Simulation summary

Q: What does HSE06 give for a (100)-oriented surface of NbNi$_{2}$Si$_{2}$ (niobium nickel silicide) (space group I4/mmm) (t$_{film}$ = 7.2 Å)?
A: The calculated energy band gap is 0.00 eV.